Calculated properties

Task: estimate the r2SCAN result for Hg₂Zn₃Se₃Te₂ (11-20) [#160] (4.2 Å thick film).
Answer: electron affinity 3.62 eV